Computed values

compound & functional & average ε$_{∞}$ & isotropically averaged refractive index n(λ → ∞) & optical anisotropy Δn (n$_{e}$ − n$_{o}$) \\
\hline
double perovskite Ba2MgUO6 & PBEsol+D4 & 4.403 & 2.098 & 0.000 \\